Computed values

formula & case & method & remark & initial-state ΔBE(Zn 1s) vs. the Zn mean in the defect-free film [eV] & Zn 1s binding energy shift in the initial-state approximation, relative to the same atom without the defect [eV] \\
\hline
amorphous indium gallium zinc oxide with an atomic ratio of In:Ga:Zn = 1:1:2 & Zn atom (bonded to 4 O; 2.86 Å from the defect) at an O vacancy holding two H (charge +2; as one H on metal and a hydroxyl; the missing O was bonded to 1 Ga and 2 Zn; nearest metals Ga at 1.9 Å, Zn at 2.0 Å, Zn at 2.5 Å, Ga at 3.3 Å and Zn at 3.4 Å) & r2SCAN meta-GGA & not checked against measurements; a learned potential made the glass; without the cell's charged background, about 0.2 eV higher per unit of positive charge; with the core hole its sign may differ & 0.12 & 0.19 \\
amorphous Ga-Zn oxide (Ga:Zn = 1:2) & Zn atom (bonded to 4 O; 2.60 Å from the defect) at interstitial H (charge -1; as a hydroxyl; nearest metals Zn at 2.4 Å, Zn at 2.5 Å, Zn at 2.6 Å, Zn at 2.6 Å and Ga at 3.2 Å) & r2SCAN meta-GGA & not checked against measurements; a learned potential made the glass; metals trap two of the electrons, and in HSE06 such forms are almost never as stable as charge +1; includes a lasting rearrangement of the glass; without the cell's charged background, about 0.2 eV higher per unit of positive charge; with the core hole its sign may differ & -0.02 & 0.54 \\
amorphous Ga-Zn oxide (Ga:Zn = 1:1) & Zn atom (bonded to 4 O; to 5 O without the defect; 2.28 Å from the defect) at an O vacancy (charge +2; the missing O was bonded to 2 Ga and 2 Zn; nearest metals Ga at 1.9 Å, Zn at 2.2 Å, Zn at 2.3 Å, Ga at 3.3 Å and Zn at 3.6 Å) & r2SCAN meta-GGA & not checked against measurements; a learned potential made the glass; includes a lasting rearrangement of the glass; without the cell's charged background, about 0.2 eV higher per unit of positive charge; with the core hole its sign may differ & 0.08 & 0.30 \\
amorphous In-Ga-Zn oxide (In:Ga:Zn = 2:1:3) & Zn atom (neighbours O at 1.90, 1.92 and 1.97 Å; H at 1.76 Å; nearest metal Zn at 2.87 Å; 1.76 Å from the defect) at an O vacancy holding one H (charge +1; as H on metal; the missing O was bonded to 2 In and 2 Zn; nearest metals Zn at 1.8 Å, In at 2.0 Å, In at 2.5 Å, Zn at 2.7 Å and In at 3.5 Å) & r2SCAN meta-GGA & not checked against measurements; a learned potential made the glass; without the cell's charged background, about 0.2 eV higher per unit of positive charge; with the core hole its sign may differ & 0.72 & 0.88 \\